First-principles data

DFT (r2SCAN) run on rhombohedral C3LaLi3N6 (R3c) finished: net magnetization = 0.00 μB/atom
hybrid DFT (HSE06) run on orthorhombic Ag2O8Te3 (P2_12_12_1) finished: computed bandgap = 2.87 eV